Calculated properties

HISS run on trigonal Ac2S2Te [P-3m1], (11-20) slab, 4.8 Å film (remark: doubtful: it includes the strain energy of another functional's geometry) finished: surface energy per unit area = 0.6 J m-2
DFT-PBEsol run on Zr2TiC2 [C2/m] finished: volume = 14 Å3/atom
DFT-HSE06 run on monoclinic Zr2PtGe2 [C2/m] finished: calculated bandgap = 0.0 eV
DFT-HSE06 run on orthorhombic Ag2GeS2Se [Cmc21], (100) slab, 11.8 Å film finished: ionization potential = 6.1 eV